{"compound": "monoclinic Ga2O3", "system": "As incorporated on the Ga sublattice (As(Ga)), charge +1, spin 1/2, on the Ga site with 4 O at a mean 1.84 Å, about Cs symmetry, nucleus: O with 1 As at 1.92 Å and 3 Ga at 2.04 to 2.08 Å, 1.92 Å from the atom with the most spin", "method": "HSE06", "remark": "this charge is never the stable one", "oxygen-17 hyperfine interaction tensor eigenvalue closest to zero [MHz]": -133, "¹⁷O principal hyperfine coupling constant (middle by magnitude) [MHz]": -134, "¹⁷O HFC principal value A_ii (greatest in magnitude) [MHz]": -254, "A_iso^core(¹⁷O) [MHz]": 32.2}
{"compound": "wurtzite AlN", "space_group": "P63mc", "system": "Mn on Al's site, charge -1, spin 5/2, about C3v symmetry, nucleus: Al with 4 N at 1.85 to 1.90 Å, 3.09 Å from the atom with the most spin, mean of 3 alike", "method": "DD-PBE0 on HSE06 geometries", "remark": "the isotropic part lacks core polarization", "isotropic component of the aluminum-27 hyperfine interaction [MHz]": 2.56, "²⁷Al anisotropic hyperfine constant b (A∥ = a + 2b) [MHz]": 0.65}
{"compound": "AlH(EtCp) adsorbed on Al/Ru-terminated RuAl(110)", "method": "rev-vdW-DF2", "remark": "an adsorbate's ring lies on the surface, and has nearly left its metal; some starts fell apart, so it may be short-lived", "shortest Al-Ru distance (adsorbate Al, surface Ru) [Å]": 2.44, "minimum Al-Al bond length between adsorbate and surface [Å]": 2.57, "shortest C-Ru distance (adsorbate C, surface Ru) [Å]": 2.23, "shortest H-Ru distance (adsorbate H, surface Ru) [Å]": 1.69, "maximum C-C bond length within the adsorbate [Å]": 1.54, "Al–C bond length in the adsorbate [Å]": 2.06}
{"compound": "rupture of the Si–N linkage of Si(NH2)3-NH2, a molecular model of silicon nitride, by HF together with H3PO4 in aqueous medium", "system": "associative route in 1 M pre-associated etchant with 3 extra explicit solvent waters", "method": "ωB97M-V/SMD//B3LYP-D4", "remark": "this method missed its lab check; another of the molecules may react from a side branch more easily; ωB97M-V's Si-N barriers are far below those from measured etch rates", "contribution of the gas-phase electronic energy to Δ‡G at T = 25 °C [kJ mol⁻¹]": 41.5, "ΔΔG‡_solv (continuum model, 25 °C) [kJ mol⁻¹]": -0.8, "ZPE contribution to ΔG‡ at 25 °C [kJ mol⁻¹]": -0.3, "thermal enthalpy contribution to the Gibbs free energy of activation at 25 °C [kJ mol⁻¹]": -1.1, "-TΔS term in the Gibbs free energy barrier at 25 °C [kJ mol⁻¹]": 0.9}
{"compound": "Rh(111) with no preadsorbed species", "system": "band of the symmetric Rh-C stretch of C bonded to O and three Rh (mixed with the skeletal bend at Rh bonded to C and 9 Rh; motion of the slab's own bonds; one mode per cell) at the reacting site after the step CoCp(CO)2 → Co(C5H5)(CO)* + CO*, in-plane cell area of 1.0 nm²", "method": "r2SCAN+rVV10", "remark": "such values missed their lab check in r2SCAN+rVV10; the product may have lower forms", "band position (harmonic approximation) [cm⁻¹]": 391, "harmonic frequency with H replaced by D [cm⁻¹]": 391}
{"compound": "α-AlF3(01-12) + 1 AlF3", "system": "reaction Al(tfac)2* + F* + Htfac(g) → Al(tfac)3* + HF(g) (tfac = trifluoroacetylacetonate) at the added Al atom (originally bonded to 5 F), surface area of 1.92 nm² per cell", "method": "RPBE//r2SCAN+rVV10", "remark": "not checked against measurements; a state may be metastable", "reaction energy of the ligand uptake step [eV]": 1.02}
{"compound": "solid Eu(C2H12B2N)3(thf) (C2H12B2N has SMILES [BH3-][N+]([BH3-])(C)C)", "system": "molecular crystal, space group Pca21, 8 formula units per primitive cell, an ordered model of a disordered crystal", "method": "rev-vdW-DF2", "average Eu-O bond distance [Å]": 2.472, "average Eu-B bond distance [Å]": 2.818, "intermolecular d_min(H···H) [Å]": 1.90, "shortest intermolecular carbon–hydrogen contact distance [Å]": 2.71, "shortest intermolecular boron–hydrogen contact distance [Å]": 2.88}
{"compound": "a 6-atom Ru cluster on monolayer MoTe2", "system": "lowest form found, unreacted with the surface", "method": "HSE06+D3(BJ)//r2SCAN+rVV10", "remark": "the same calculation in r2SCAN+rVV10 missed its lab check; rests on an intact structure that is metastable against reacting with the surface; the program warned about an electronic state; its magnetic state differs between methods", "average binding energy per atom of the supported cluster, free-atom reference (positive = bound) [eV]": 3.62, "fragmentation energy, N → 4 + 2 atoms, both fragments adsorbed [eV]": 2.27}
{"compound": "bare Au(111)", "system": "Si atom (in C3H9Si; bonded to 3 C, and to Au of the surface) of the adsorbed product of the step SiMe3(NMe2) → SiMe3* + NMe2*, coverage 0.86 per nm²", "method": "PBEsol ΔSCF on r2SCAN+rVV10 geometries", "remark": "not checked against measurements; the real surface's full reconstruction is left out; the product may have lower forms", "core-level Si 2p3/2 binding-energy shift (relative to Si bonded to N and 3 C in gaseous SiMe3(NMe2), after adding the adsorbate-free surface's work function) [eV]": -1.11}
{"compound": "bare Ru(0001)", "system": "band of the rock of CH3 bonded to two Ru (the higher in wavenumber of 2 such; one mode per cell) at the reacting site after the step AlMe3 → AlMe2* + Me*, 1.0 nm² cell", "method": "rev-vdW-DF2", "remark": "such values missed their lab check in r2SCAN+rVV10; the product may have lower forms", "band position (harmonic approximation) [cm⁻¹]": 771}
{"compound": "SiH3Cl* → SiH3* + Cl* on Si-terminated NbSi2(10-12) with 13.7 Si/nm² preadsorbed", "system": "in-plane cell area 1.53 nm²", "method": "optB88-vdW//rev-vdW-DF2", "remark": "the same calculation in rev-vdW-DF2 missed its lab check on clean surfaces' barriers; the layer has a lower arrangement that the search missed", "E_TS − E_IS, with the adsorbed reactant as initial state [eV]": 0.63, "TS energy vs. gas-phase reactant [eV]": 0.16}
{"compound": "Ce-doped MgZnO2 (Pmc2₁), 6.25% Ce_Mg, 1.3×10²¹ cm⁻³", "system": "atomically ordered alloy, neutral dopants on a regular lattice, r2SCAN cell of the dopant-free crystal, SOC off", "method": "TASK on r2SCAN geometries", "remark": "not checked against measurements", "mean energy of the second-lowest majority-spin Ce f level in the conduction band (above the valence band edge) [eV]": 4.75, "bottom of the second-lowest majority-spin Ce f level in the conduction band (above the valence band edge) [eV]": 4.58, "top of the second-lowest majority-spin Ce f level in the conduction band (above the valence band edge) [eV]": 4.78, "filling of the second-lowest majority-spin Ce f level in the conduction band [%]": 4.0, "share on Ce of the second-lowest majority-spin Ce f level in the conduction band [%]": 69}
{"compound": "aqueous cleavage of the Si-Si bond of Si(OH)2-Si on an edge of a ten-atom silicon cage capped with H, as on a (100) face (a cluster model of silicon), by F⁻ with NH4⁺", "system": "associative route in 1 M pre-associated etchant with 3 extra explicit solvent waters", "method": "ωB97M-V/SMD//B3LYP-D4", "remark": "this method missed its lab check", "ΔG of the reactant complex vs. separated reactants (25 °C) [kJ mol⁻¹]": 10.2, "Gibbs free energy of the first transition state (Si-F bond formation) relative to the separated reactants at 25 °C [kJ mol⁻¹]": 33.2, "G_rel of the 1st intermediate (adduct, T = 25 °C, referenced to separated reactants) [kJ mol⁻¹]": 21.6, "Gibbs energy change from the separated reactants to transition state 2 (Si–Si bond scission) at 25 °C [kJ mol⁻¹]": 27.8, "relative Gibbs energy ΔG of INT2 (bond cleaved, incoming group bound to the central atom, 25 °C, separated reactants as zero) [kJ mol⁻¹]": 11.0, "Gibbs free energy of TS3 (H transfer) relative to the separated reactants at 25 °C [kJ mol⁻¹]": 23.9}
{"compound": "amorphous gallium-zinc oxide (1:1 Ga:Zn)", "system": "O atom (bonded to 1 Ga and 2 Zn; 3.91 Å from the defect) at an O vacancy (charge +2; the missing O was bonded to 1 Ga and 3 Zn; nearest metals Ga at 2.1 Å, Zn at 2.7 Å, Zn at 2.8 Å, Zn at 2.9 Å and Ga at 3.2 Å)", "method": "HSE06 on r2SCAN geometries", "remark": "such values missed their lab check; a learned potential made the glass; includes a lasting rearrangement of the glass", "¹⁷O quadrupolar coupling constant C_Q [MHz]": 4.54}
{"compound": "reaction Al(C2H5)3I* → Al(C2H5)3* + I* on Al-terminated D023-ZrAl3(110)", "method": "RPBE//rev-vdW-DF2", "remark": "only an estimate, as no saddle converged", "E_TS − E_IS, with the adsorbed reactant as initial state [eV]": 0.67}
{"compound": "Si2Cl6* → SiCl2SiCl3* + Cl* on Si-terminated TaSi2(10-12) with 11.8 Si/nm² preadsorbed", "system": "in-plane cell area 1.53 nm²", "method": "rev-vdW-DF2", "d(Si–Cl) at the transition state for the bond being cleaved [Å]": 2.16, "TS imaginary mode frequency with a frozen slab (absolute value) [cm⁻¹]": 68, "total net Bader charge of the adsorbed species in the TS geometry [e]": -0.35, "ΔE_ZPE‡ for the forward reaction [eV]": -0.02}